Calculated properties

Crystal; Symmetry; Case; Functional; Computed energy band gap [eV]
ordered PbS0.25Te0.75; C2/m, no. 12; +0.75% uniaxial strain along [010]; GGA-PBEsol; 0.53